{"formula": "zinc-blende GaP", "sg": "F-43m", "case": "Te atom occupying a P lattice site complexed with a Ga vacancy defect (Te_P–Vac_Ga), charge -2, atom: Te with 3 Ga at 2.61 Å, part of the defect", "xc": "r2SCAN ΔSCF", "remark": "such values missed their lab check, which had only other elements; one k-point can split like atoms by about 0.3 eV", "core-level Te 3d binding-energy shift (relative to Te on P's site at charge +1) [eV]": -1.33, "initial-state part of the Te 3d shift (relative to Te on P's site at charge +1) [eV]": -1.33, "final-state (screening) part of the Te 3d shift (relative to Te on P's site at charge +1) [eV]": 0.00}